First-principles data

PET-OMat-S (machine-learned potential) run on BaPtSi3 in I4mm, neutral Pt-on-Si antisite (5-fold site), 25-atom cell, from the pure elements finished: defect formation energy = -0.86 eV